{"compound": "BaGeTeO6", "space_group": "P-6c2, #188", "system": "conduction electrons", "method": "r²SCAN + spin-orbit coupling", "Seebeck coefficient at 300 K and a carrier concentration of 1e+18 cm⁻³ [μV/K]": -405, "Seebeck coefficient at 300 K and a carrier concentration of 1e+19 cm⁻³ [μV/K]": -214, "Seebeck coefficient at 300 K and a carrier concentration of 1e+20 cm⁻³ [μV/K]": -75}
{"compound": "Ba2ZrS4", "space_group": "I4/mmm, #139", "system": "holes", "method": "r²SCAN + spin-orbit coupling", "remark": "The undoped crystal's own electrons and holes change the coefficient by 10 μV/K or more up to 10¹⁹ per cm³ at 900 K, and the second set's often at heavier doping and lower temperature too. Those values, of which some even have their sign reversed, hang on the gap, and on giving electrons and holes the same relaxation time. r2SCAN usually makes a gap too narrow. HSE06 gives these bands a gap of 1.35 eV", "Seebeck coefficient at 300 K and a carrier concentration of 1e+18 cm⁻³ [μV/K]": 593, "Seebeck coefficient at 300 K and a carrier concentration of 1e+19 cm⁻³ [μV/K]": 396, "Seebeck coefficient at 300 K and a carrier concentration of 1e+20 cm⁻³ [μV/K]": 209, "Seebeck coefficient at 300 K and a carrier concentration of 1e+21 cm⁻³ [μV/K]": 88}